formula  symmetry  method  result
antifluorite Mg2C  -  HSE06  calculated lowest direct bandgap 2.34 eV
monoclinic CrCsF4  C2/c  r2SCAN+U  calculated VBM–CBM gap 3.6 eV
trigonal Y2Se3  P-3m1  r2SCAN+rVV10  total magnetic moment per atom 0.0 μB per atom
CsCrICl2  I4/mcm  r2SCAN  calculated density 4.04 g/cm³; energy relative to competing phases 65 meV/atom; cohesive energy 3.12 eV/atom; DOS at the Fermi level 0.05 per eV per atom